First-principles data

[r²SCAN+rVV10] Sc2O3 glass, reaction Sc-O + H2O → Sc-OH + H-O of one molecule with one Sc-O bond, at one 2.14 Å bond picked as typical, with the attacked Sc bonded to 6 O, and the leaving O to 4 Sc at angles of 97°, 98° and 118° to the bond, at the transition state (remark: a learned potential made the glass; other bonds change too; the attacked bond doesn't fully break): Bader charge of the attacked Sc = 2.05 e, Bader charge of the leaving O = -1.41 e, Bader charge of the molecule's O = -1.32 e, Bader charge of the transferred H = 0.62 e